Calculated properties

compound, space group, system, theory, remark, result
tetragonal polymorph of HfO₂ (P42/nmc) with silicon replacing 6.25% of the host cations, -, "stress-free, one quasi-random Hf30Si2O64 cell", HSE06, "not checked against measurements; the tetragonal cell is distorted, and is tetragonal only on average", calculated band-gap energy (counting any defect levels) 6.24 eV
"TiO₂:Al (rutile, 2 Al_Ti + 1 V_O in 16 f.u.)", -, "lowest arrangement found, (110) film strained 50% of the way to the lattice of RuO2, space group Cm", LDA, not checked against measurements; the rutile cell can't hold a distortion that may lower it; for one orientation of the dopants, calculated band-gap energy 1.96 eV
polar orthorhombic (Pca21) HfO2 with Mg on 3.12% of the cation sites and compensating vacancies on 1.56% of the O sites, -, "(111) film at 0% biaxial strain, one quasi-random Hf31MgO63 cell", HSE06 on r2SCAN+rVV10 geometries, not checked against measurements, calculated band-gap energy (counting any defect levels) 5.37 eV
t-phase HfO₂ (space group P42/nmc) with 3.12 cation% Si and 3.12 cation% Ti, -, "stress-free, one quasi-random Hf30SiTiO64 cell", r2SCAN+rVV10, "not checked against measurements; the tetragonal cell is distorted, and is tetragonal only on average", calculated band-gap energy (counting any defect levels) 3.76 eV
t-phase Hf₀.₅Zr₀.₅O₂ (space group P42/nmc) with 6.25 cation% Lu and 6.25 cation% Ta, -, "stress-free, one quasi-random Hf14Zr14Lu2Ta2O64 cell", LDA, not checked against measurements, calculated band-gap energy (counting any defect levels) 3.54 eV
a bilayer of GaSe-type In2SSe (Se-In-In-S from the bottom) on InSe in AbbA CaaC stacking, -, "sites lettered from the bottom, anions in capitals, strained to a common lattice", rev-vdW-DF2 with spin-orbit coupling, not checked against measurements, calculated band-gap energy 0.98 eV
layered hexagonal (held flat) AlN with Gd on 16.7% of the cation sites, -, "clamped to the wurtzite phase's (0001) plane at -2% biaxial strain, one quasi-random Al40Gd8N48 cell", PBEsol, the same calculation in HSE06 missed its lab check; 4f levels left out, calculated band-gap energy (counting any defect levels) 2.41 eV
"vacancy-compensated monoclinic P21/c ZrO₂ (6.25 cation% Y, 1.56% of O sites vacant) with the dopants in successively filled adjacent cation layers perpendicular to [010] of the polar phase", -, "stress-free, Zr30Y2O63 cell", HSE06 on r2SCAN+rVV10 geometries, not checked against measurements, calculated band-gap energy (counting any defect levels) 5.03 eV
rs-AlN with 50 cation% Ga, -, "stress-free, one quasi-random Al24Ga24N48 cell", HSE06 on r2SCAN+rVV10 geometries, this method missed its lab check, calculated band-gap energy (counting any defect levels) 3.44 eV
Sc-doped wurtzite AlN with Sc on 27.1% of cation sites, -, "(0001) film at +1% biaxial strain, one quasi-random Al35Sc13N48 cell, lowest unconstrained path found for polarization reversal in 48 formula units", HSE06 on r2SCAN+rVV10 geometries, -, calculated band-gap energy (at the transition state) 4.02 eV
"CaTiO₃ perovskite (1 Al replacing Ti, 1 H interstitial, 8-f.u. cell)", -, "lowest arrangement found, stress-free, space group P1", HSE06 on r2SCAN+rVV10 geometries, not checked against measurements, calculated band-gap energy 3.95 eV
ilmenite-structured SrSnO₃, -, "stress-free, space group R-3", HSE06 on r2SCAN+rVV10 geometries, not checked against measurements; the ilmenite-type cell's phonons weren't tested, calculated band-gap energy 4.60 eV
zinc-blende Al₀.₇₅Sc₀.₂₅N co-doped with 4.17% Be on the cation sublattice and 4.17% O on the anion sublattice, -, "stress-free, one quasi-random Al34Sc12Be2N46O2 cell", r2SCAN, the same calculation in HSE06 missed its lab check, calculated band-gap energy (counting any defect levels) 3.32 eV
"La- and W-codoped o-Hf₀.₅Zr₀.₅O₂ (Pca2₁), La at 12.5% and W at 6.25% of the cation sublattice", -, "stress-free, one quasi-random Hf13Zr13La4W2O64 cell", r2SCAN, not checked against measurements, calculated band-gap energy (counting any defect levels) 2.90 eV
Ba₃Hf₂O₇, I4/mmm, -, HSE06 on r2SCAN+rVV10 geometries, -, calculated band-gap energy 5.19 eV
Fe-substituted polar orthorhombic Hf₀.₅Zr₀.₅O₂ with Fe on 12.5% of cation sites and 3.12% of the O sites vacant to compensate it, -, "stress-free, one quasi-random Hf14Zr14Fe4O62 cell", HSE06, not checked against measurements, calculated band-gap energy (counting any defect levels) 3.65 eV